Computed values

Crystal  Space group  System  Method  Remark  C<sub>Q</sub>(⁶⁹Ga) [MHz]  Local spin population from Voronoi analysis [electrons]
IGZO (InGaZnO<sub>4</sub>)  P2/m  Pt<sub>Ga</sub>, Ga and Zn ordered in rows, charge 0, spin 1/2, about Cs symmetry, nucleus: Ga with 5 O at 1.91 to 2.02 Å, 3.14 Å from the atom with the most spin  PBEsol on HSE06 geometries  -  15.6  -0.001
hexagonal gallium nitride  -  B<sub>Ga</sub>-V<sub>Ga</sub> complex, charge 0, spin 3/2, about C1 symmetry, nucleus: Ga with 4 N at 1.92 to 1.95 Å, 5.44 Å from the atom with the most spin  PBEsol on HSE06 geometries  -  10.5  -0.002
beta-gallium oxide  C2/m  O<sub>i</sub>-O<sub>i</sub> complex, charge +1, spin 1/2, about C1 symmetry, nucleus: Ga with 6 O at 1.91 to 2.04 Å, 2.02 Å from the atom with the most spin  PBEsol on HSE06 geometries  this charge is never the stable one  11.0  0.001